According to r2SCAN ΔSCF, the Be–S complex (BeC–SC) in C in No. 227 (charge 0, atom: S with 3 C at 1.70 to 1.71 Å and 1 Be at 1.76 Å, part of the defect) (remark: such values missed their lab check, which had only other elements; one k-point can split like atoms by about 0.3 eV) has a ΔEB(S 2p) relative to S_C (q = +2) of -3.67 eV, a S 2p initial-state CLS vs. S_C (q = +2) of -3.82 eV and a final-state component of the S 2p CLS (vs. S_C with q = +2) of 0.15 eV.
At the r2SCAN level, cubic SrTiO3 (Pm-3m) with La on 3.7% of the Sr sites (6.2×10²⁰ cm⁻³) (periodic array of neutral dopants, at the undoped r2SCAN lattice, no spin-orbit coupling) (remark: not checked against measurements; forms that distort the whole host were lower) shows an EF − EC (rigid-band approximation, undoped host at the same electron concentration) of 0.112 eV and a g(EF) of the undoped host in the rigid-band model at equal electron concentration of 9.3e+21 per eV per cm³.
According to r2SCAN on HSE06 geometries, Zn-site Bi (BiZn) in ZnO (charge +2, spin 1/2, about C3v symmetry, nucleus: O with 4 Zn at 1.92 to 1.98 Å, 3.15 Å from the atom with the most spin, mean of 6 alike) (remark: in a test radical the isotropic part was over 25% off the all-electron value) has a ¹⁷O A_iso of -3.68 MHz and an electron–nuclear dipolar coupling constant T for ¹⁷O (A∥ = A_iso + 2T) of -1.08 MHz.
At the LAK level, Ti on Hf's site in a stack of amorphous HfO2 and amorphous SiO2 between TiN(001) electrodes with 1.7 more O per nm² (11.4 Å from the electrode's outer plane at interface 1 (with the amorphous HfO2) and 0.8 Å from the boundary between the oxides, in the amorphous HfO2, at a site bonded to 6 O, 8.6×10¹³ per cm²) (remark: one site in one model) shows an electrons donated by the defect to the electrode (Bader) of -0.53 and a net atomic charge of Ti from Bader analysis of 2.05 e.